Formula, Symmetry, Case, Functional, Remark, Density of states within about 0.2 eV of the Fermi energy [states/eV per atom]
kotulskite (palladium monotelluride), -, "(10-10) facet, thickness t = 7.2 Å", LDA, doubtful, 0.537
YSc2Pd3, P4/mmm, -, r2SCAN+D3(BJ), -, 0.585
NbMo5 intermetallic, C2/m, -, r2SCAN, -, 0.498
Sc5SbSe4(010) surface, Immm, thickness t = 9.7 Å, BEEF-vdW, -, 0.804